Calculated properties

Task: estimate the RPBE on rescaled r²SCAN geometries result for (100) cleavage through a layer of substitutional Al on Cu sites in copper (Fm$\bar{3}$m) (Al areal density 3.92 nm⁻², i.e. 1 per 4 in-plane primitive cells, uncharged cell, interlayer spacing 1.79 Å at the cut) (remark: the same calculation in r2SCAN missed its lab check).
Answer: change in relaxed cleavage energy per aluminum atom (energy of segregation from the crystal to the cleaved surface, negative means embrittlement) 0.05 eV and relative change in relaxed work of separation with respect to the pure crystal 1.1 %

Q: What does DFT-HSE06 give for the N$_\text{O}$–Mg$_\text{Ga}$ complex in monoclinic gallium oxide (charge +3, spin 1/2, on the O site with 3 Ga at a mean 1.91 Å and the Ga site with 6 O at a mean 2.00 Å, about C1 symmetry, nucleus: Mg with 5 O at 1.93 to 2.17 Å, part of the defect, 2.62 Å from the atom with the most spin) (remark: the isotropic part lacks core polarization)?
A: The ²⁵Mg Fermi contact term a$_{iso}$ is 0.60 MHz and the anisotropic ²⁵Mg hyperfine coupling constant b (A∥ = a + 2b) is 0.17 MHz.

Task: estimate the DD-r²SCAN result for the F$_\text{i}$–Mg$_\text{Si}$ complex in 4H-silicon carbide (hexagonal Si site, spin moment 0 μB in charge state -1 and 1 μB in charge state -2, metastable in charge state -1) (remark: a lower electronic state was found; one charge is never the lowest (negative U); from an extrapolated curve; such values missed their lab check).
Answer: lattice relaxation energy in charge state -2, starting from the relaxed structure of charge state -1 5.45 eV

Q: What does r²SCAN-D4//ωB97X-D3(BJ) give for the gas-phase addition of Si$_{2}$H$_{6}$ to Nb((CH$_{3}$)$_{3}$CN)(N(CH$_{3}$)$_{2}$)3 to give Nb(SiH$_{3}$NC(CH$_{3}$)$_{3}$)(N(CH$_{3}$)$_{2}$)3(SiH$_{3}$) (with Si$_{2}$H$_{6}$ as the second reactant) (remark: not checked against measurements)?
A: The enthalpy change from reactants to products at 298 K is -2.1 kJ/mol.

Q: What does LAK with a full core hole on r²SCAN geometries give for an O atom (of a hydroxyl; neighbours Ga at 2.00 Å (which has 5 O), Zn at 2.04 Å (4 O), In at 2.35 Å (6 O); H at 0.974 Å; 0.97 Å from the defect) at interstitial H (charge +1; as a hydroxyl; nearest metals Ga at 2.4 Å, In at 2.5 Å, Zn at 2.6 Å, Zn at 2.7 Å and In at 3.2 Å) in amorphous InGaZnO_x (In/Ga/Zn molar ratio 2/1/3) (1 eV line broadening, absolute energy scale set by the measured peak of ZnO) (remark: not checked against measurements; a learned potential made the glass; includes a lasting rearrangement of the glass)?
A: The X-ray absorption cross-section σ at O K-edge peak 1 of 3 is 1.16 Mb, the O K-edge XANES peak height (absolute cross section, 2nd of 3 peaks) is 0.82 Mb and the O K-edge XANES intensity at the top of peak 3 of 3 (as a cross section) is 0.73 Mb.

Task: estimate the r²SCAN+rVV10 result for the reaction I* + H* → HI(g) (recombinative desorption) at two neighbouring top atoms (Ge-I and Sn-H) on Ge(111) with H termination away from the reaction site (slab model with a 1.25 nm² lateral cell).
Answer: zero-point vibrational energy (ZPVE) correction to the reaction energy for forming the separated products -0.06 eV

Task: estimate the PBEsol ΔSCF on r²SCAN geometries result for a Ti atom (bonded to 1 N at 2.01 Å, 1 O at 2.01 Å, 1 C at 2.08 Å and 2 Al at 2.89 to 3.11 Å; bonded to the added N; in the electrode's outer plane) at interstitial N (0.3 Å outside the electrode's outer plane) in a stack of amorphous HfO$_{2}$ sandwiched between Ti$_{3}$AlC(001) electrodes (remark: atoms' shifts narrowly missed their lab check; one small model of the interface; the stack's own moments are left out).
Answer: Ti 2p chemical shift relative to the same atom in the absence of the defect 0.22 eV, initial-state contribution to the Ti 2p core-level shift relative to the same atom without the defect 0.10 eV and final-state term of ΔE$_{B}$(Ti 2p) relative to the same atom in the defect-free model 0.12 eV

Task: estimate the HSE06 on r²SCAN geometries result for an O atom (bonded to 1 Ga and 2 Zn at 1.80 to 1.96 Å) in a-GaZnO (Ga:Zn = 1:2) (undefected host, quenched structure no. 3) (remark: such values missed their lab check; a learned potential made the glass).
Answer: ¹⁷O quadrupole coupling constant (C_Q) 4.93 MHz

Task: estimate the RPBE on rescaled r²SCAN geometries result for an isolated [100] nanowire with a diameter of 1.95 nm, made of molybdenum (Im$\bar{3}$m) (60 atoms per unit cell) (remark: not checked against measurements).
Answer: per-atom excess energy E$_{exc}$ vs. bulk (0 K) 0.578 eV atom⁻¹ and excess energy per unit nominal surface area at 0 K 2.84 J/m²

Task: estimate the r²SCAN+rVV10 result for the band of the bend of OH bonded to Hf and Si (one mode per cell) at the reacting site before the step O-HfCl3* + glycol → O-HfCl2(OCH2CH2OH)* + HCl (earlier: HfCl4 binds at O-H and loses Cl as HCl) on OH-terminated α-cristobalite SiO$_{2}$(101) with 4.9 single Si-OH groups per nm² (computational cell 1.6 nm² in area) (remark: such values missed their lab check in r2SCAN+rVV10).
Answer: harmonic vibrational wavenumber ν̃ 1136 cm⁻¹ and harmonic band position after H → D exchange 870 cm⁻¹

Task: estimate the r²SCAN+rVV10 result for Pd_4/F-TiN(111) (full F layer on the next N sites) (most favorable stacked or standing-up configuration) (remark: an idealized termination).
Answer: shortest intracluster Pd–Pd distance 2.53 Å, shortest bond length to surface F 2.46 Å, Q$_{Bader}$ of the cluster 0.29 e, net spin magnetisation of the cluster by Hirshfeld partitioning 2.1 μB and binding energy of the cluster to the surface, relative to the free cluster in the same frozen geometry (positive if bound) 0.89 eV

Task: estimate the RPBE result for threefold-coordinated Si atom bonded to two Si and one O, close to the Al$_{2}$O$_{3}$/Si(001) interface (0.6 Å into the Si from interface 2, the lower (001) face of Si against Al2O3, total charge 0, reaction: Si-F + H2O → Si-OH + HF) (remark: one path at one site in one model; an end point may not be fully relaxed; not checked against measurements).
Answer: ΔE$_{IS}$ relative to a lone neutral passivated DB and H$_{2}$O gas -0.11 eV and transition-state energy relative to the isolated neutral passivated site and gas-phase H$_{2}$O 1.72 eV